First-principles data

Compound & Space group & Functional & Remark & ω_max(Γ) [cm⁻¹] \\
\hline
Hf2PSe2 & R-3m & BEEF-vdW & without LO-TO splitting & 365 \\